r2SCAN+D3(BJ) gives WTaS2Se2 (P3m1) (+2% (0001) biaxial strain) a density of states within about 0.2 eV of the Fermi energy of 0.432 states/eV per atom, a strain energy per atom of 12.43 meV atom⁻¹ and a direction-averaged in-plane stress σ_ip (positive for tension) of 4.844 GPa.

DFT-r2SCAN predicts that Ca2HfNbN4 (P2/m) has a crystal density of 6.766 g/cm3, a ⟨d_NN⟩ of 2.253 Å, a lattice constant a of 5.588 Å, a b-axis length of 3.223 Å, a lattice constant c of 5.856 Å and an angle β between the conventional lattice vectors a and c of 108.4 deg.

PET-MAD-S 1.6 (machine-learned potential) predicts that Mg3Sr3CaBa5 (Cmm2) has a heat of formation of -0.01 eV/atom.

DFT-PBEsol predicts that Sr5MgS6 (C2/m) (+2.4% uniaxial strain along [010]) has a volume per atom of 25.4 Å³ per atom.

DFT-r2SCAN gives Pd4PtNiMg6 (I4/mmm) (-1.6% [001] uniaxial strain) a minimum optical phonon frequency ω_min at the Γ point (imaginary modes negative) of 83.81 1/cm.

DFT (LDA) gives TaS (P-6m2) a volume per atom of 14.7 Å³ per atom.

BEEF-vdW predicts that SrMg2Bi2 (P-3m1) has a volume per atom of 33.5 Å³ per atom.

DFT-PBEsol predicts that In2Cu2B (Immm) has a heat of formation of 0.34 eV/atom.

MACE-MPA-0+D3(BJ) (machine-learned potential) gives NbLaSr2O6 (R-3) a heat of formation of -3.22 eV/atom.

DFT-PBEsol gives Ga3Sc2La (P4/mmm) (+0.8% (001) biaxial strain) a density of states within about 0.2 eV of the Fermi energy of 0.504 states/eV per atom, a strain energy per atom of 0.829 meV atom⁻¹ and a direction-averaged in-plane stress σ_ip (positive for tension) of 0.776 GPa.

PET-OMat-S (machine-learned potential) predicts that Mg3Pt2Au (P4/mmm) has a volume per atom of 16.5 Å³ per atom.

DFT-PBEsol predicts that Al2CuAgS4 (I-4) (remark: without LO-TO splitting) has a maximum zone-center phonon frequency (no LO-TO splitting) of 446 1/cm.

PET-OMAD-S (machine-learned potential) predicts that Bi2GaIn (P3m1) (remark: without LO-TO splitting) has a maximum zone-center phonon frequency (no LO-TO splitting) of 165 1/cm.

DFT-PBEsol gives ScCdSbTe (R3m) an average electron effective mass of 0.48 m_0.

DFT-HSE06 gives MgAl2HfO6 (R3) (on the lattice of MgSc2HfO6) a theoretical electronic band gap of 5.72 eV.

DFT-PBEsol gives LuCaS2 (P4/mmm) an elastic constant C13 of 20.41 GPa, an elastic constant C33 of 224.3 GPa, an elastic constant C44 of 39.78 GPa, a polycrystalline Poisson's ratio ν (Hill average) of 0.234, a polycrystalline longitudinal sound velocity of 5.298 km/s and a v_t (polycrystal) of 3.121 km/s.